First-principles data

PBEsol run on Sr5Mg (R32) finished: mean density of states in a window of roughly ±0.2 eV centred on E_F = 1.226 states/eV per atom
PBEsol run on TaCu, (101) thin film, about 10 Å thick ({221} on the underlying cubic axes), with Al for the outermost Cu finished: mean density of states in a window of roughly ±0.2 eV centred on E_F = 0.835 states/eV per atom
PBEsol run on PtSn4 (P4/nbm), (001) surface, 11.2 Å film (remark: doubtful) finished: mean density of states in a window of roughly ±0.2 eV centred on E_F = 0.456 states/eV per atom
MS-B86bl run on Mg2RhAu (P4/mmm) finished: mean density of states in a window of roughly ±0.2 eV centred on E_F = 0.272 states/eV per atom, Fermi velocity averaged over the Fermi surface = 6.849 10⁵ m/s